With PBEsol, we obtain for CsRbK<sub>2</sub>Sr<sub>4</sub>Bi<sub>4</sub> (space group #107) ((001)-plane biaxial strain: +1.6%) a lowest photon energy hν with α ≥ 10 μm⁻¹ of 1.660 eV, a 589 nm reflectivity of 36.74 %, a n(589 nm) of 3.720, a k (589 nm) of 1.115, a n(193 nm) of 0.766 and a k (193 nm) of 0.912. With LDA, we obtain for AgAlGeS<sub>4</sub> (space group #82) (ε_[001] = +2%, uniaxial) a lowest photon energy hν with α ≥ 10 μm⁻¹ of 2.358 eV, a 589 nm reflectivity of 27.66 %, a n(589 nm) of 3.217, a k (589 nm) of 0.068, a n(193 nm) of 2.317 and a k (193 nm) of 1.829. With HSE06, we obtain for SrAsH (space group #160) ((0001)-plane biaxial strain: -1.5%) a lowest photon energy hν with α ≥ 10 μm⁻¹ of 2.559 eV, a 589 nm reflectivity of 23.01 %, a n(589 nm) of 2.844, a k (589 nm) of 0.002, a n(193 nm) of 2.348 and a k (193 nm) of 1.370. Calculations on KAlSiO<sub>4</sub> (space group #82) ((001)-plane biaxial strain: -1.5%) with r2SCAN0 yield a lowest photon energy hν with α ≥ 10 μm⁻¹ of 9.277 eV, a 589 nm reflectivity of 3.508 %, a n(589 nm) of 1.461, a k (589 nm) of 0.000, a n(193 nm) of 1.543 and a k (193 nm) of 0.000. Experiment gives unstrained KAlSiO4 (kalsilite, P63) a refractive index of 1.541 (at 589 nm). With HSE06, we obtain for BaCaMg4As4 (space group Cmmm) a lowest photon energy hν with α ≥ 10 μm⁻¹ of 2.363 eV, a 589 nm reflectivity of 33.98 %, a n(589 nm) of 3.789, a k (589 nm) of 0.145, a n(193 nm) of 1.296 and a k (193 nm) of 2.262. With HSE06, we obtain for GaAlPAs (space group Pmm2) a lowest photon energy hν with α ≥ 10 μm⁻¹ of 3.215 eV, a 589 nm reflectivity of 28.05 %, a n(589 nm) of 3.252, a k (589 nm) of 0.010, a n(193 nm) of 1.953 and a k (193 nm) of 3.000. With PBEsol, we obtain for Mg<sub>2</sub>HgZnS<sub>4</sub> (space group #8) ((010) in-plane biaxial strain of +3%, no out-of-plane cell relaxation) a lowest photon energy hν with α ≥ 10 μm⁻¹ of 2.472 eV, a 589 nm reflectivity of 21.95 %, a n(589 nm) of 2.707, a k (589 nm) of 0.363, a n(193 nm) of 2.227 and a k (193 nm) of 1.444. Calculations on Cs2KSbF6 (space group Fm-3m) with LAK yield a lowest photon energy hν with α ≥ 10 μm⁻¹ of 4.661 eV, a 589 nm reflectivity of 5.924 %, a n(589 nm) of 1.643, a k (589 nm) of 0.000, a n(193 nm) of 1.488 and a k (193 nm) of 0.007. Calculations on HF (space group Fm-3m) (at 1.5 GPa) with r2SCAN-L yield a lowest photon energy hν with α ≥ 10 μm⁻¹ of 4.185 eV, a 589 nm reflectivity of 13.77 %, a n(589 nm) of 2.180, a k (589 nm) of 0.000, a n(193 nm) of 2.647 and a k (193 nm) of 1.042. Calculations on Na2MgIBr3 (space group Immm) (at 1.5 GPa) with MGGAC yield a lowest photon energy hν with α ≥ 10 μm⁻¹ of 6.251 eV, a 589 nm reflectivity of 7.007 %, a n(589 nm) of 1.720, a k (589 nm) of 0.000, a n(193 nm) of 2.239 and a k (193 nm) of 0.189. Calculations on RbLiGeF<sub>6</sub> (space group #149) ((11-20)-plane biaxial strain: +2%) with r²SCAN yield a lowest photon energy hν with α ≥ 10 μm⁻¹ of 7.975 eV, a 589 nm reflectivity of 2.504 %, a n(589 nm) of 1.376, a k (589 nm) of 0.000, a n(193 nm) of 1.468 and a k (193 nm) of 0.000. Calculations on InGa<sub>3</sub>PSb<sub>3</sub> (space group #38) ((100)-plane biaxial strain: -1.5%) with TASK yield a lowest photon energy hν with α ≥ 10 μm⁻¹ of 2.110 eV, a 589 nm reflectivity of 35.87 %, a n(589 nm) of 3.929, a n(193 nm) of 1.368 and a k (193 nm) of 2.602. With mBJ, we obtain for Cs6BiSbSe6 (space group R3m) a lowest photon energy hν with α ≥ 10 μm⁻¹ of 3.016 eV, a 589 nm reflectivity of 14.45 %, a n(589 nm) of 2.226, a k (589 nm) of 0.000, a n(193 nm) of 1.904 and a k (193 nm) of 1.332. Calculations on SrPbSn<sub>2</sub>O<sub>6</sub> (space group #121) ((100)-plane biaxial strain: -1.5%) with PBEsol yield a lowest photon energy hν with α ≥ 10 μm⁻¹ of 3.511 eV, a 589 nm reflectivity of 18.18 %, a n(589 nm) of 2.486, a k (589 nm) of 0.001, a n(193 nm) of 2.071 and a k (193 nm) of 1.399. Calculations on ordered Cd<sub>0.75</sub>Zn<sub>0.25</sub>S (space group #166) (at 8 GPa) with B1WC yield a lowest photon energy hν with α ≥ 10 μm⁻¹ of 3.675 eV, a 589 nm reflectivity of 23.81 %, a n(589 nm) of 2.906, a k (589 nm) of 0.007, a n(193 nm) of 1.890 and a k (193 nm) of 2.468. Calculations on Rb<sub>2</sub>KCu<sub>3</sub>Bi<sub>2</sub> (space group #166) (same cell size and shape as Rb<sub>2</sub>KCu<sub>3</sub>Sb<sub>2</sub>) with PBEsol yield a lowest photon energy hν with α ≥ 10 μm⁻¹ of 1.580 eV, a 589 nm reflectivity of 45.50 %, a n(589 nm) of 4.126, a k (589 nm) of 2.002, a n(193 nm) of 0.928 and a k (193 nm) of 1.562.